Calculated properties

ordered SnSe0.75S0.25Te [#8] by MACE-MPA-0 (machine-learned potential) (remark: doubtful: it includes the strain energy of another functional's geometry) → ΔH_f -0.2 eV atom⁻¹
InBiO3 [#161], titanium-for-bismuth substitution, sublattice concentration 1/8 by PBEsol → energy of substitution -2.8 eV
Cu2SnCl6 [R-3] by MGGAC (remark: doubtful: differences from other cells or methods may come from unequal k-meshes, smearings or other settings) → calculated smallest direct gap 1.336 eV
Y5GeTe4 [#87], (001) surface, 9.0 Å thin film by HSE06 (remark: doubtful: it includes the strain energy of another functional's geometry) → surface formation energy 0.5 J m⁻²
LN-type TiZnO3, calcium-for-zinc substitution, sublattice concentration 1/8 by LDA (remark: doubtful: it includes the strain energy of another functional's geometry) → energy of substitution -3.7 eV
Fe [#225], (111) surface, 9.8 Å thin film by HSE06 (remark: doubtful: it includes the strain energy of another functional's geometry) → surface formation energy 2.0 J m⁻²; vs measured: Fe (phase not stated): mean surface energy 2.1 J/m² (generally measured just below melting point)
NiCu2 [P-3m1], (0001) surface, 18.4 Å film by PBEsol → electronic density of states near the Fermi level (within about 0.2 eV) 0.609 states/eV per atom
CdBaS2 [#62], (001) surface, 13.8 Å thin film by LDA → surface formation energy 0.7 J m⁻²
hexagonal ZrO, rhenium-for-zirconium substitution (3-fold site), sublattice concentration 1/18 by r2SCAN → energy of substitution 6.0 eV
L12 Cu3Pd, (311) surface, 6.6 Å thin film by r2SCAN+SOC (remark: doubtful) → electronic density of states near the Fermi level (within about 0.2 eV) 0.344 states/eV per atom
SnPdMgLi [#216], (110) surface, 4.5 Å thin film by LDA → calculated energy band gap 0.0 eV
Al2AuAg3 [#38] by MACE-MPA-0 (machine-learned potential) → ΔH_f -0.1 eV atom⁻¹
YHBrI [P63mc], sheet, 1 layer by PET-OMat-S+D3(BJ) (machine-learned potential) → cleavage energy 0.3 J m⁻²
CoAl6Si2 [P31m] by r2SCAN+rVV10 → electronic density of states near the Fermi level (within about 0.4 eV) 0.234 states/eV per atom
FeTl2LiF6 [#225], neutral helium interstitial defect, 30-atom cell, μ_i = μ_i(pure element) by PBEsol → E_form 1.1 eV
FeCo4Ga3 [P4/mmm], neutral Co vacancy (14-fold site), 32-atom cell by PBEsol (remark: doubtful) → net magnetic moment of the simulation cell (spin only) 19.01 μ_B
Ti3Sb [#140], (100) surface, 10.4 Å thin film by r2SCAN → E_vac − E_F 4.1 eV
A15 V3Ge [Pm-3n], Mo substituting for Ge, 1 in 8 by HSE06 → energy of substitution 1.4 eV
La2ZnPtO6 [P21/c], (010) surface, 11.4 Å film by MACE-MPA-0+D3(BJ) (machine-learned potential) → surface formation energy 1.5 J m⁻²
Sn2AuLa5 [#55], antimony-for-tin substitution, sublattice concentration 1/8 by r2SCAN → electronic density of states near the Fermi level (within about 0.4 eV) 0.929 states/eV per atom
TlK2SbCl6 [#146], neutral potassium vacancy defect (site 2 of 2), 30-atom supercell by HSE06 → calculated maximum gap around the Fermi energy 2.694 eV, calculated energy of the lowest unoccupied state relative to the highest occupied state 0.000 eV
ZrSnSe4 [P2/c], sheet, 2 layers by r2SCAN → IP 6.3 eV
TaNa2RbSe4 [#121] by PET-MAD-S 1.6 (machine-learned potential) → ΔH_f -1.2 eV atom⁻¹
ordered PbSnS1.5Se0.5 [#99], (110) surface, 14.7 Å thin film by HSE06 → calculated energy band gap 0.9 eV